DFT results

compound  symmetry  case  functional  magnetic moment per atom [μB per atom]
Mo2VSe5Te  Cm  nanosheet, 1-layer  HSE06+D3(BJ)  0.11